Calculated properties

Crystal	Symmetry	Theory	Density of states within about 0.4 eV of the Fermi energy [states/eV per atom]
Cu₃Ag₂	P4₂/m	HSE06	0.236